compound & space group & theory & E_form [eV atom⁻¹] \\
\hline
TiCoRh2 & P4/mmm & r²SCAN & -0.54 \\